First-principles data

4H-carborundum, B<sub>C</sub> center, 4H polytype, charge +1, C3v symmetry, atom: the defect's B, with 4 Si as neighbours; PBEsol at r²SCAN's lattice (remark: may depend on the cell's size and k-points); Einstein frequency along the stiffest axis (all other atoms fixed): 754 cm⁻¹
gallium mononitride, Mn<sub>Ga</sub>-Be<sub>i</sub>, charge +1, Cs symmetry, atom: the defect's Be, with 3 N, 3 Ga and 1 Mn as neighbours; r²SCAN; Einstein frequency along the stiffest axis (all other atoms fixed): 765 cm⁻¹; Einstein-oscillator wavenumber ν̃_E for one atom vibrating along its second-stiffest axis in an otherwise rigid lattice: 677 cm⁻¹; ν̃_E (softest axis, all other atoms fixed): 484 cm⁻¹